Simulation summary

compound  space group  system  method  result
MnHgTe$_2$ (11$\bar{2}$0) surface  R$\bar{3}$m, #166  5.7 Å thin film  r2SCAN  total magnetic moment per atom 0.84 μB/atom
Mg$_3$Sc$_9$O$_2$  P$\bar{3}$m1, #164  $\mathrm{Ni_{Mg}}$ center (site 1 of 2), 1/6 substitution  HSE06  DOS near E$_F$ (about ±0.4 eV) 0.614 states/eV per atom